{"formula": "Ga4InSb5", "sg": "R3m, #160", "xc": "CHGNet 0.3.0 (machine-learned potential)", "remark": "without LO-TO splitting", "maximum zone-center phonon frequency (no LO-TO splitting) [cm^-1]": 136}